Crystal & System & Method & Remark & Trap energy ET − EV for the +3/+1 transition, with respect to the a-In2O3 valence band [eV] \\
\hline
an O vacancy with added H near the interface of amorphous HfO2 on amorphous In2O3 & 0.6 Å into the amorphous In2O3 from interface 1 & HISS & one site in one model; one charge is only metastable; the glass itself may hold the carrier; the passivant doesn't stay bonded at the defect; includes a wider rearrangement of the stack; the same calculation in HSE06 missed its lab check & 3.19 \\